Simulation summary

We ran r2SCAN+rVV10 on RbSb2 (C2/m) and found that its Rb a-axis RMS displacement at 298 K is 0.161 Å, its rms displacement of Rb along the b axis at 298 K is 0.178 Å, its rms displacement of Rb along c at 298 K is 0.202 Å, its Sb a-axis RMS displacement at 298 K is 0.159 Å, its rms displacement of Sb along the b axis at 298 K is 0.142 Å and its rms displacement of Sb along c at 298 K is 0.154 Å.
When CrBe2 (P63/mmc) is calculated with DFT (r2SCAN), the rms displacement of Cr along c at 298 K is 0.055 Å, the root-mean-square displacement of chromium perpendicular to the c axis at 298 K is 0.056 Å, the rms displacement of Be along c at 298 K is 0.070 Å and the root-mean-square displacement of beryllium perpendicular to the c axis at 298 K is 0.069 Å.
We ran DFT (r2SCAN) on RuSbO4 (I41md) and found that its rms displacement of Ru along c at 298 K is 0.045 Å, its root-mean-square displacement of ruthenium perpendicular to the c axis at 298 K is 0.051 Å, its rms displacement of Sb along c at 298 K is 0.046 Å, its root-mean-square displacement of antimony perpendicular to the c axis at 298 K is 0.053 Å, its rms displacement of O along c at 298 K is 0.061 Å and its root-mean-square displacement of oxygen perpendicular to the c axis at 298 K is 0.077 Å.
We ran DFT (r2SCAN) on AgCuHgGeS4 (I-4) and found that its rms displacement of Ge along c at 298 K is 0.099 Å, its root-mean-square displacement of germanium perpendicular to the c axis at 298 K is 0.093 Å, its rms displacement of S along c at 298 K is 0.116 Å and its root-mean-square displacement of sulfur perpendicular to the c axis at 298 K is 0.111 Å.